DFT results

NbRuCo4 in No. 216, (111)-plane biaxial strain: +1.5%
functional: MACE-MPA-0 (machine-learned potential)
volume per atom: 12.6 A^3/atom

CdMgSeTe in No. 160
functional: SG4
theoretical electronic band gap: 0.96 eV